## BaIn2P2 [P21/m], (210) surface
DFT-r2SCAN results
surface energy: 0.47 J/m2